According to PBEsol, BeCuGaSe3 (space group No. 8) has a volume of 19.9 Å³ per atom.
According to r2SCAN, ordered Sn0.25Ge0.625Si0.125 (space group No. 156) ([0001] axis strained uniaxially by -1.5%) has a volume of 25.2 Å³ per atom.
According to rVV10, Bi2AsP5S12 (space group Pm) has a volume of 22.8 Å³ per atom.
According to HSE06, CaRh2GaGe (space group I4mm) has a volume of 18.0 Å³ per atom.